{"compound": "tetragonal ZrNbO4", "space_group": "P4/mmm, tetragonal", "method": "PBEsol", "remark": "doubtful: it includes the strain energy of another functional's geometry", "heat of formation [eV per atom]": -2.93}